First-principles data

B3LYP-D4/C-PCM with no outer waters gives [SiF<sub>4</sub>(H<sub>2</sub>O)<sub>2</sub>] in water (octahedral, singlet) a shortest bond length from Si to F of 1.650 Å, a longest bond length from Si to F of 1.658 Å, a shortest bond length from Si to water of 1.927 Å and a longest bond length from Si to water of 1.939 Å. B3LYP-D4/C-PCM with no outer waters gives [SiF<sub>3</sub>(OH)(H<sub>2</sub>O)] in water (trigonal bipyramidal, singlet) a shortest bond length from Si to F of 1.609 Å, a longest bond length from Si to F of 1.635 Å, a bond length from Si to hydroxide of 1.624 Å and a bond length from Si to water of 2.078 Å.